When the reaction Si3H8* → SiH3SiH2* + SiH3* on Si-terminated MnP-type RhSi(011) (axes b < a < c) precovered with 4.4 PF3 per nm² (lateral cell area: 1.58 nm²) is calculated with r2SCAN+rVV10//rev-vdW-DF2 (remark: the same calculation in rev-vdW-DF2 missed its lab check on clean surfaces' barriers; it may split as it lands; only an estimate, as no saddle converged), the activation barrier from the adsorbed reactant is 0.67 eV.
We ran r2SCAN+rVV10//rev-vdW-DF2 on the reaction Ni(CH2CHCH2)(Cp)* → Ni(CH2CHCH)(Cp)* + H* on Ni-terminated δ-Ni2Si(100) (axes b < a < c) (remark: the same calculation in rev-vdW-DF2 missed its lab check; an adsorbate's ring lies on the surface, and has nearly left its metal) and found that its activation barrier from the adsorbed reactant is 0.44 eV.
When the elementary step CH2CH(CH)O* + * → CH2CHO* + CH* on Pt(111) is calculated with optB88-vdW//rev-vdW-DF2 (remark: the same calculation in rev-vdW-DF2 missed its lab check), the activation barrier from the adsorbed reactant is 0.59 eV.
We ran RPBE//rev-vdW-DF2 on the reaction Al(C2H5)(Cp)* → Al(Cp)* + C2H5* on Al/Cu-terminated θ-CuAl2(101) and found that its activation barrier from the adsorbed reactant is 0.48 eV.
When the reaction Ir(acac)3* → Ir(CH3C(O)CC(CH3)O)(acac)2* + H* on Ir(111) predosed with 3.7 CH3 per nm² (1.61 nm² cell, acac: acetylacetonate) is calculated with rev-vdW-DF2 (remark: this method missed its lab check on clean surfaces' barriers), the activation barrier from the adsorbed reactant is 0.43 eV and the energy of the transition state less that on the clean surface, both relative to the gas is 0.66 eV.
When bond cleavage in CHCHC* to yield CHC* and CH* on the Si-terminated HfSi(210) slab (bulk cell with b < c < a) is calculated with rev-vdW-DF2 (remark: this method missed its lab check), the activation barrier from the adsorbed reactant is 1.68 eV.
We ran rev-vdW-DF2 on CH3OH(a) → CH3(a) + OH(a) on Mo(110) precovered with 3.6 × 10¹⁴ PF3/cm² (lateral cell area: 1.12 nm²) (remark: this method missed its lab check on clean surfaces' barriers) and found that its activation barrier from the adsorbed reactant is 1.12 eV, its reverse activation barrier from the separately adsorbed products is 2.98 eV and its energy of the transition state less that on the clean surface, both relative to the gas is -0.26 eV.
We ran rev-vdW-DF2 on the reaction CHC* → C2* + H* on Al/Rh-terminated RhAl(110) precovered with 15.8 Al per nm² (1.01 nm² cell) (remark: this method missed its lab check on clean surfaces' barriers; the surface itself rearranges; an adsorbed state may be short-lived) and found that its activation barrier from the adsorbed reactant is 1.55 eV.
We ran r2SCAN+rVV10//rev-vdW-DF2 on HI(ads) → H(ads) + I(ads) on Al3Ta(110) (Al termination) with 6.5 I nm⁻² preadsorbed (lateral cell area: 1.4 nm²) (remark: the same calculation in rev-vdW-DF2 missed its lab check on clean surfaces' barriers; the layer has a lower arrangement that the search missed) and found that its activation barrier from the adsorbed reactant is 0.74 eV and its energy of the transition state relative to the gas-phase reactant is 0.46 eV.
When the dissociation step *(CH3)2NNH2 → *N(CH3)2 + *NH2 on F/Rh(111) with 9.9 F atoms per nm² already on the surface (lateral cell area: 1.01 nm²) is calculated with RPBE//rev-vdW-DF2 (remark: the barrier may be too high, as the path starts above the reactants' lowest state), the activation barrier from the adsorbed reactant is 1.74 eV and the energy of the transition state less that on the clean surface, both relative to the gas is -0.09 eV.
We ran r2SCAN+rVV10//rev-vdW-DF2 on the reaction SiH2I2* → SiHI2* + H* on Si-terminated TaSi2(10-12) precovered with 7.9 CH3 per nm² (1.53 nm² cell) (remark: the same calculation in rev-vdW-DF2 missed its lab check on clean surfaces' barriers; the surface itself rearranges; an adsorbed state may be short-lived; it may split as it lands; the layer has a lower arrangement that the search missed; the saddle is mainly another motion than the bond's breaking) and found that its activation barrier from the adsorbed reactant is 0.58 eV.
We ran RPBE//rev-vdW-DF2 on CH3OH(ads) → CH3O(ads) + H(ads) on C54-TiSi2(131) (Si/Ti termination, a < b < c) and found that its activation barrier from the adsorbed reactant is 0.51 eV and its energy of the transition state relative to the gas-phase reactant is -0.26 eV.
When the reaction Al(iPr-amd)* → Al* + iPr-amd* on Al-terminated Ni2Al3(10-11) (iPr-amd: N,N'-diisopropylacetamidinate) is calculated with r2SCAN+rVV10//rev-vdW-DF2 (remark: the same calculation in rev-vdW-DF2 missed its lab check; DFT didn't follow the whole path), the activation barrier from the adsorbed reactant is 0.95 eV.
When the reaction CoCp(CO)2* → Co(cyclo[CCHCHCHCH])(CO)2* + H* on Co/Si-terminated CoSi(100) precovered with 5.1 CH3 per nm² (lateral cell area: 1.56 nm²) is calculated with r2SCAN+rVV10//rev-vdW-DF2 (remark: the same calculation in rev-vdW-DF2 missed its lab check on clean surfaces' barriers; the slab's lower magnetic state isn't used), the activation barrier from the adsorbed reactant is 0.18 eV, the energy of the transition state relative to the gas-phase reactant is -1.69 eV and the energy of the transition state less that on the clean surface, both relative to the gas is 0.74 eV.
When cyclo[CCHCHCHCH](ads) → cyclo[CCCHCHCH](ads) + H(ads) on Al/Cu-terminated CuAl(001) (η2 phase, axes b < c < a) is calculated with r2SCAN+rVV10//rev-vdW-DF2 (remark: the same calculation in rev-vdW-DF2 missed its lab check), the activation barrier from the adsorbed reactant is 1.67 eV.
We ran optB88-vdW//rev-vdW-DF2 on Nb(CH3)3Cl2(a) → Nb(CH3)3Cl(a) + Cl(a) on Si-terminated NbSi2(10-12) predosed to a coverage of 9.8 H atoms/nm² (lateral cell area: 1.53 nm²) (remark: the same calculation in rev-vdW-DF2 missed its lab check on clean surfaces' barriers; the layer rearranges into a higher form than its reference, and a lower one may exist; the saddle has no imaginary mode on a rigid slab; the surface itself rearranges) and found that its activation barrier from the adsorbed reactant is 0.49 eV.
When the elementary step Al(CH3)3* → Al(CH3)2* + CH3* on the Ru(10-15) surface precovered by acetylacetonate (1.8 per nm²) (1.69 nm² cell, acac: acetylacetonate) is calculated with rev-vdW-DF2 (remark: this method missed its lab check on clean surfaces' barriers), the activation barrier from the adsorbed reactant is 0.03 eV and the energy of the transition state relative to the gas-phase reactant is -2.66 eV.
When loss of one H atom from adsorbed CH3C(CH2)NH2 to the surface, forming CH2C(CH2)NH2* and H*, on Al-terminated NiAl(100) is calculated with optB88-vdW//rev-vdW-DF2 (remark: the same calculation in rev-vdW-DF2 missed its lab check; a much lower path may exist), the activation barrier from the adsorbed reactant is 1.35 eV and the energy of the transition state relative to the gas-phase reactant is -1.30 eV.
We ran RPBE//rev-vdW-DF2 on loss of one I atom from adsorbed SiClI2 to the surface, forming SiClI* and I*, on Si-terminated Mo5Si3(110) (remark: further bonds break past the saddle) and found that its activation barrier from the adsorbed reactant is 0.13 eV.
When the elementary step Ta(NH2)Br5* → Ta(HBr)(NH)Br4* on the N termination of ε-TaN(10-11) is calculated with optB88-vdW//rev-vdW-DF2 (remark: the same calculation in rev-vdW-DF2 missed its lab check; only an estimate, as no saddle converged; the top lies below the separated reactants or products), the activation barrier from the adsorbed reactant is 0.82 eV.
We ran rev-vdW-DF2 on the SiH2Cl2* → SiH2Cl* + Cl* step on Si-terminated NiSi2(111) at a CO precoverage of 7.8 nm⁻² (lateral cell area: 1.15 nm²) (remark: this method missed its lab check on clean surfaces' barriers; the surface itself rearranges; the layer rearranges into a lower form than its reference; an adsorbed state may be short-lived; the layer has a lower arrangement that the search missed; counts from the reactant's rearranged layer; the top may be too high, as its layer is in a higher form than the reactant's; the layer is metastable) and found that its activation barrier from the adsorbed reactant is 0.77 eV.
When the elementary step CH3N(C)CH2CN(CH)CH3* + * → CH3N(C)CH2CNCH3* + CH* on Co(0001) is calculated with RPBE//rev-vdW-DF2, the activation barrier from the adsorbed reactant is 0.56 eV.
When the reaction Ru(dmbd)(CO)3* → Ru(CH3C(CH2)C(CH2)CH2)(CO)3* + H* on Al-terminated RuAl(100) precovered with 1.9 CH3CH(CH2)CH3 per nm² (1.61 nm² cell, dmbd: 2,3-dimethylbutadiene) is calculated with optB88-vdW//rev-vdW-DF2 (remark: the same calculation in rev-vdW-DF2 missed its lab check on clean surfaces' barriers; DFT didn't follow the whole path), the activation barrier from the adsorbed reactant is 1.41 eV.
We ran r2SCAN+rVV10//rev-vdW-DF2 on the reaction SiH2I2* → SiH2I* + I* on Si-terminated tetragonal MoSi2(112) precovered with 3.6 (Cp) per nm² (1.65 nm² cell) (remark: the same calculation in rev-vdW-DF2 missed its lab check on clean surfaces' barriers; the layer rearranges into a higher form than its reference, and a lower one may exist; the search may have missed a lower arrangement of the layer) and found that its activation barrier from the adsorbed reactant is 1.05 eV, its reverse activation barrier from the separately adsorbed products is 1.05 eV and its energy of the transition state relative to the gas-phase reactant is 0.62 eV.